## MoPt9In2 [P4/mmm], point defect V_Pt^{×} (site 3 of 4), 24 atoms per supercell
optB88-vdW results
density of states within about 0.4 eV of the Fermi energy: 0.655 states/eV per atom

## Rh3Ge2 [P-3m1], point defect Sn_Ge, 1/12 substitution
HSE06 results
substitutional energy: 0.75 eV

## Ti3Co5Al2 [P4/mmm]
r2SCAN+rVV10 results
net magnetic moment μ: 0.32 μB per atom

## LiTlCl4 [C2/m], two-dimensional crystal, 1 layer thick
TASK results
conduction band minimum below the vacuum level: 5.33 eV

## ordered W0.25Mo0.75 [Fm-3m]
optB88-vdW results
calculated energy of the lowest unoccupied state relative to the highest occupied state: 0.000 eV

## hexagonal YGaO3 [P63cm], S substituting for O (site 3 of 4), 1 in 18
RS-DDH results
calculated largest energy gap near the Fermi level: 4.788 eV
calculated energy of the lowest unoccupied state relative to the highest occupied state: 4.788 eV

## CuAg3Pb2Te6 [P1]
PET-MAD-S 1.6 (machine-learned potential) results
isotropic shear modulus μ (Hill approximation): 7.63 GPa
polycrystalline Young's modulus (Hill): 21.52 GPa
highest phonon frequency at q = 0 for the cell used in the calculation: 173.5 1/cm
ΔH_mix relative to Cu2PbTe3 (Imm2) and Ag2PbTe3 (Imm2): -0.790 meV atom⁻¹
Poisson's ratio from the Hill-averaged bulk and shear moduli: 0.411
polycrystalline longitudinal sound velocity: 2.788 km s⁻¹

## Sn2Se3 (tin sesquiselenide) [R-3c], (10-11) facet, t_film = 5.8 Å
N12-SX results
calculated energy band gap: 1.00 eV